{"compound": "the reaction Ir(hfac)(CO)2* → Ir(hfac)(CO)* + CO* on Ir(111) precovered with 23.0 B per nm²", "system": "1.61 nm² cell, hfac: hexafluoroacetylacetonate", "method": "r²SCAN+rVV10//rev-vdW-DF2", "remark": "the same calculation in rev-vdW-DF2 missed its lab check on clean surfaces' barriers; the layer has a lower arrangement that the search missed; the surface itself rearranges; the layer rearranges into a higher form than its reference, and a lower one may exist; the search may have missed a lower arrangement of the layer", "transition-state energy referenced to the vapour-phase reactant [eV]": -3.25, "transition-state destabilisation relative to the clean surface, both energies referenced to the gas (positive = less stable) [eV]": 0.09}